1. Zr3Al3C5 [P63/mmc], +2% uniaxial strain along [0001]: r2SCAN meta-GGA electronic DOS in a window of about ±0.4 eV centered on the Fermi energy 0.086 states/eV per atom, strain energy per atom 5.159 meV atom⁻¹, uniaxial tensile stress (negative in compression) 6.689 GPa
2. NiAg9Al2 [P-3m1, No. 164], 2.5 GPa: rev-vdW-DF2 electronic DOS in a window of about ±0.4 eV centered on the Fermi energy 0.419 states/eV per atom
3. mu-phase Ta7Fe6, ε_biax = +1.6% in the (0001) plane: r2SCAN meta-GGA electronic DOS in a window of about ±0.4 eV centered on the Fermi energy 0.855 states/eV per atom, degree of spin polarisation around EF 4.44 %, maximum site-projected spin moment 1.990 μ_B
4. TiVSi2 [Pmm2, No. 25]: WC electronic DOS in a window of about ±0.4 eV centered on the Fermi energy 0.701 states/eV per atom
5. SnGeSi5C5 [Cm, No. 8]: vdW-DF-cx electronic DOS in a window of about ±0.4 eV centered on the Fermi energy 0.148 states/eV per atom
6. Ta3Nb3C4N2 [Pm, No. 6], +4.5% [001] uniaxial strain: r2SCAN meta-GGA electronic DOS in a window of about ±0.4 eV centered on the Fermi energy 0.435 states/eV per atom, strain energy per atom 20.44 meV atom⁻¹, uniaxial tensile stress (negative in compression) 12.31 GPa
7. V3W4N7 [P3m1, No. 156]: revTPSS electronic DOS in a window of about ±0.4 eV centered on the Fermi energy 0.432 states/eV per atom
8. W3MoGeSi7 [Pm, No. 6]: LDA (VWN) electronic DOS in a window of about ±0.4 eV centered on the Fermi energy 0.144 states/eV per atom
9. TiW3Co8 [P-4m2, No. 115], constrained to the TiNb3Co8 lattice: DFT (PBEsol) electronic DOS in a window of about ±0.4 eV centered on the Fermi energy 1.575 states/eV per atom, degree of spin polarisation around EF -12.45 %, maximum site-projected spin moment 0.465 μ_B
10. NbMo3Se8 [Imm2, No. 44]: rev-vdW-DF2 (remark: doubtful) electronic DOS in a window of about ±0.4 eV centered on the Fermi energy 0.288 states/eV per atom
11. Li9Ge4 [P63/mmc, No. 194]: DFT (PBE) electronic DOS in a window of about ±0.4 eV centered on the Fermi energy 0.205 states/eV per atom, arithmetic mean of the Voigt and Reuss shear moduli 25.21 GPa, Hill-averaged Young's modulus 60.69 GPa, elastic constant C11 72.83 GPa, elastic constant C12 30.86 GPa, elastic constant C13 -2.69 GPa
12. ZrTiN2 [C2]: DFT (PBEsol) electronic DOS in a window of about ±0.4 eV centered on the Fermi energy 0.394 states/eV per atom
13. Ba2Pt5Pd5 [Cmmm, No. 65]: DFT-LDA electronic DOS in a window of about ±0.4 eV centered on the Fermi energy 0.740 states/eV per atom
14. molybdenum monocarbide [P3m1, No. 156]: r2SCAN meta-GGA (remark: doubtful: the average over energy may be far from the value at the Fermi level itself, and can even change the other way) electronic DOS in a window of about ±0.4 eV centered on the Fermi energy 0.406 states/eV per atom
15. CoPt2Ni [Cmmm], +1.5% biaxial strain in the (100) plane, other dimensions held: DFT (PBEsol) (remark: not the ground state) electronic DOS in a window of about ±0.4 eV centered on the Fermi energy 1.589 states/eV per atom, maximum site-projected spin moment 1.880 μ_B, strain energy per atom 9.674 meV atom⁻¹, average in-plane stress (σxx + σyy)/2 (tensile > 0) 7.837 GPa
16. Ta5MoN6 [P-6m2, No. 187], ε_biax = -1.2% in the (0001) plane: DFT (PBE) electronic DOS in a window of about ±0.4 eV centered on the Fermi energy 0.186 states/eV per atom